Calculated properties

gaseous MoCpBr(CO)2 | ωB97M-V//ωB97X-D3(BJ) | relative energy of the triplet state (singlet taken as zero) 5.5 kJ/mol